Formula	Space group	Case	Functional	Density of states within about 0.4 eV of the Fermi energy [states/eV per atom]	Spin polarization ratio near the Fermi energy [%]	net magnetic moment of the simulation cell (spin only) [Bohr magnetons]	Largest atomic spin magnetic moment [Bohr magnetons]
HfFeGe	No. 129	neutral vacant Ge site, 24-atom supercell	DFT-PBEsol	0.830	-16.86	5.934	1.480